Simulation summary

With r2SCAN+rVV10, we obtain for Mo₂S₁₀Zr₃ (P312) a net magnetic moment μ of 0.00 μB/atom.
Calculations on In2Te (I4/mmm) with r2SCAN+rVV10 yield a net magnetic moment μ of 0.00 μB/atom.